Calculated properties

monoclinic MnTiHfMg3N6 (No. 5) by HSE12 -> calculated band gap 1.86 eV
monoclinic TiZrGeSi3 (No. 5) by r2SCAN+rVV10 -> DOS within ~0.2 eV of EF 0.337 states/eV per atom
Hf2IrSi2 (P4/mbm), (100) surface, 12.4 Å film by r2SCAN meta-GGA -> mean distance to the closest neighbouring atom 2.540 Å, film thickness (nucleus to nucleus) 11.42 Å, minimum interatomic distance 2.381 Å
rhombohedral Sc2PAs (No. 166), neutral As vacancy, 28-atom cell, μi = μi(pure element) by GGA-PBEsol -> E_form 2.84 eV